With DFT-PBEsol, we obtain for In$_2$Ga$_2$PAs$_3$ (space group F-43m, No. 216) a configurational energy (Cmm2 ordering taken as zero) of 12.23 meV per atom.
With DFT-PBEsol, we obtain for V2MoO8 (space group P1) (Cm order) (remark: doubtful: a label or description may not fit the structure that was computed) a configurational energy (Cmm2 ordering taken as zero) of 14.98 meV per atom.
Calculations on InGa$_3$P$_2$Sb$_2$ (space group I-4m2, No. 119) with DFT (LDA) (remark: doubtful: it includes the strain energy of another functional's geometry) yield a configurational energy (Cmm2 ordering taken as zero) of 12.46 meV per atom.
With DFT-r2SCAN, we obtain for Li$_3$NbS$_2$Se$_2$ (space group Cc, No. 9) (Cc order with 53% unlike pairs) (remark: doubtful: a label or description may not fit the structure that was computed) a configurational energy (Cmm2 ordering taken as zero) of 1.015 meV per atom.